modified-fluorite RuO₂, point defect P_Ru, 1 of 8 replaced / DFT (r2SCAN) / lattice parameter a: 4.792 Å / average bond length at the dopant site (6 nearest neighbors): 1.761 Å / per-atom volume change ΔV/V_0: -2.902 %
Fe4Co (space group P-3m1) / HSE12 / DOS within ~0.2 eV of E_F: 0.669 states/eV per atom
GeSi₆C (space group R3m, No. 160), point defect P_Ge, 1 of 4 replaced / optPBE-vdW / DOS within ~0.4 eV of E_F: 0.124 states/eV per atom
CdZn₆O₇ (space group C2, No. 5), neutral point defect Vac_O (site 3 of 4), relative to the pure elements, supercell of 28 atoms / hybrid DFT (HSE06) (remark: doubtful: it includes the strain energy of another functional's geometry) / defect formation energy: 4.0 eV
Hf₂Rh₂Au (space group P4/mbm, No. 127) / optB88-vdW (remark: doubtful: it includes the strain energy of another functional's geometry) / ΔH_f: -0.8 eV/atom
IrPdZnSn (space group I-4m2) / PBEsol+DMFT / largest long-lived d-shell local moment in the paramagnetic state: 0.014 μ_B / max. d-shell μ_inst: 0.666 μ_B / quasiparticle mass renormalization: 1.006
Mg₃CdAsSe₂I (space group P1, No. 1) / DFT (LDA) (remark: doubtful: it includes the strain energy of another functional's geometry) / mixing enthalpy with respect to I4̄ Cd₄AsSe₂I and I4̄ Mg₄AsSe₂I: -1.623 meV atom⁻¹
Mg2HfIn (space group P4/mmm), neutral In interstitial, 32-atom cell / OFR2 / DOS within ~0.4 eV of E_F: 0.387 states/eV per atom
ordered CsCl₀.₇₅Br₀.₂₅ (space group Pm3̄m, No. 221), neutral point defect Vac_Cl, relative to the pure elements, supercell of 32 atoms / hybrid DFT (HSE06) (remark: doubtful: it includes the strain energy of another functional's geometry) / defect formation energy: 4.5 eV
Ir₃B₂ (010) (space group Fdd2, No. 43), 6.0 Å thick film / DFT (LDA) (remark: doubtful: it includes the strain energy of another functional's geometry) / surface energy γ: 3.2 J/m^2
W2RuNi (space group I4/mmm) / MACE-MPA-0 (machine-learned potential) / ΔH_f: 0.0 eV/atom
hexagonal MgB₂ (101̄1), 8.5 Å thick film / r²SCAN+rVV10 / work function φ: 3.5 eV